Computed values

| Crystal | Symmetry | System | Functional | Result |
|---|---|---|---|---|
| TaNSe | C2/m, No. 12 | - | DFT (r2SCAN) | E<sub>f</sub> -0.85 eV per atom |
| HfNbInAl | P4mm, No. 99 | - | hybrid DFT (HSE06) | calculated E<sub>g</sub> 0.00 eV |
| KAgZrF<sub>6</sub> | P312, No. 149 | at 5 GPa | DFT (r2SCAN) | relative change in volume ΔV/V<sub>0</sub> -15.19 % |
| Co<sub>2</sub>ZnSi<sub>2</sub> | P4/mbm, No. 127 | - | hybrid DFT (HSE06) | calculated E<sub>g</sub> 0.00 eV |